[r²SCAN] rock-salt magnesium oxide, vacancy on the oxygen sublattice (VO), M_tot = 0 μ_B at q = +2, M_tot = 1 μ_B at q = +1 (remark: such energies were too low in their lab check): vertical PL energy, conduction band electron captured by the defect at q = +2 = 2.70 eV, vertical absorption energy for exciting an electron from the defect at charge +1 to the conduction band = 5.10 eV, classical (Franck-Condon) emission energy for radiative hole capture at charge +1 = 0.59 eV, vertical photoionization energy for hole emission from charge state +2 = 2.99 eV
[PBEsol at r2SCAN's lattice] cubic yttria (space group Ia-3, No. 206), substitutional calcium on the yttrium site next to substitutional silicon on the yttrium site (CaY–SiY), charge +1, C1 symmetry, local vibrational mode: the highest of 4, mainly a stretch of O-Si (remark: its lab check passed, but had no case like this): harm. freq. = 768 cm-1
[LAK on r2SCAN geometries] non-crystalline In–Ga–Zn oxide with [In]:[Ga]:[Zn] = 1:2:1, O atom (bonded to 2 In and 1 Ga; 2.97 Å from the defect) at an O vacancy (charge 0; the missing O was bonded to 1 In and 2 Ga; nearest metals Ga at 1.5 Å, Ga at 1.8 Å, In at 2.9 Å, In at 2.9 Å and Zn at 3.2 Å) (remark: such values missed their lab check; a learned potential made the glass): NQCC C_Q for ¹⁷O = 4.13 MHz
[HSE06 ΔSCF on r2SCAN geometries] monoclinic zirconium dioxide (space group P21/c, No. 14), substitutional strontium on the zirconium site next to fluorine in an interstitial position (Sr_Zr–F_i), charge -3, atom: Sr with 7 O at 2.32 to 2.52 Å and 1 F at 2.49 Å, part of the defect (remark: such values missed their lab check, which had only other elements): Sr 3d BE shift referenced to the strontium-on-zirconium defect with charge -2 = 0.14 eV